Computed values

At the DFT (LDA) level, the (100) Ca1 Co1 Ge2 Mn1 surface (space group I-4m2, tetragonal) (3.9 Å thick film) shows a total magnetic moment per atom of 0.7 μB per atom.

At the DFT-HSE06 level, Cl<sub>C</sub> in Ti<sub>2</sub>GaC MAX phase (space group P6<sub>3</sub>/mmc, hexagonal) (on 1 of 8 sublattice sites) shows a D(E) averaged from about 0.4 eV below to about 0.4 eV above E<sub>F</sub> of 0.315 states/eV per atom.

At the BEEF-vdW level, S<sub>O</sub> (4-fold site) in Ba1 Co1 O8 Se2 (space group R-3, rhombohedral) (on 1 of 24 sublattice sites) (remark: doubtful: it includes the strain energy of another functional's geometry) shows a substitution energy E<sub>sub</sub> of 2.3 eV.

According to r2SCAN+D3(BJ), a two-dimensional structure of Bi2 S3 Sb2 Te3 (space group Pm, monoclinic) (1 ML) has a ⟨d<sub>NN</sub>⟩ of 2.783 Å, a thickness d from the bottommost to the topmost atom of 7.563 Å, a cell length a of 4.130 Å and a lattice parameter b of 7.138 Å.